Computed values

r2SCAN+rVV10 run on AsCs2Pd (#63) finished: magnetisation = 0.049 T, spin polarisation at Fermi level = -42 %
r²SCAN run on CrGaRh2 (#139) finished: states at the Fermi level = 0.42 per eV per atom
r²SCAN run on Br2O5Sb4 (#14) finished: elastic constant (C11) = 37.1 GPa, elastic constant (C12) = 19.5 GPa, elastic constant (C13) = 23.2 GPa, elastic constant (C22) = 67.0 GPa, elastic constant (C23) = 22.9 GPa, elastic constant (C33) = 77.8 GPa
r²SCAN run on Ba4Pt (#221) finished: reflectance (450 nm) = 35 %, reflectance (550 nm) = 55 %, reflectance (633 nm) = 59 %, reflectance (650 nm) = 57 %
r2SCAN+rVV10 shifted to the HSE06 gap run on C12H12Ho2N2O16 (#2) (remark: 4f levels left out) finished: onset of direct absorption at 1 per μm = 5.22 eV, calculated onset above band gap = 0.35 eV, onset of direct absorption at 10 per μm = 6.23 eV, direct absorption at 589 nm = 0.00 per μm, efficiency of an ideal solar cell 0.5 μm thick by direct absorption = 0.0 %
r2SCAN+rVV10 run on C24H12Br2F8N6O2 (#2) finished: distance to the next valence band = 0.00 eV
r²SCAN run on Au4BiGe (#216) finished: permittivity at 633 nm (ε1) = -0.17, permittivity at 633 nm (ε2) = 21
r²SCAN run on AlMg6Sn (#123) finished: plasma frequency = 6.93 eV, rms Fermi velocity = 10.4 ×10⁵ m/s, resistivity times mean free path = 11.2 ×10⁻¹⁶ Ω m², lowest plasma frequency = 6.80 eV, highest plasma frequency = 6.99 eV, resistivity times mean free path along best axis = 11.0 ×10⁻¹⁶ Ω m²